Simulation summary

Calculations on a substitutional magnesium impurity (Mg_C) in C in Fd-3m, No. 227 (charge +1, 3 unpaired electrons) with GGA-PBEsol (remark: from a small supercell, whose images affect the defect strongly) yield a Mg–C distance to the 4 nearest C neighbors of 1.86 Å and a spring constant along the Mg–C axis for each of the 4 nearest C atoms of 20.3 eV/Å².